Simulation summary

* Pt3Se2 [P-3m1]: r²SCAN+rVV10 magnetic moment 0.0 μB per atom